Within HSE12s, a Ga atom occupying a Cu lattice site in Na₃Cu₂SbO₆ [#12] (1 out of 6) (remark: not the ground state) is found to have a calculated maximum bandgap in the neighbourhood of the Fermi energy of 3.431 eV, a calculated occupied-unoccupied gap of 0.000 eV, a M_tot per cell of 4 μB and a maximum local spin moment of 0.821 μB.
Within DD-RSH-CAM, a neutral S-on-Se antisite defect (next to 3 Pt) in Sn₃PtS₆Se₂ [#156] (36-atom host supercell) is found to have a calculated maximum bandgap in the neighbourhood of the Fermi energy of 1.274 eV and a calculated occupied-unoccupied gap of 1.274 eV.
Within DD-PBE0, a neutral O vacancy in Sn2OF2 [C2/m] (30-atom cell) is found to have a calculated maximum bandgap in the neighbourhood of the Fermi energy of 2.223 eV and a calculated occupied-unoccupied gap of 2.223 eV.
Within r²SCAN, a Cd atom occupying an In lattice site (site 1 of 7) in In₇P₅Sb₂ [#1] (1 out of 14) is found to have a calculated maximum bandgap in the neighbourhood of the Fermi energy of 0.306 eV and a calculated occupied-unoccupied gap of 0.000 eV.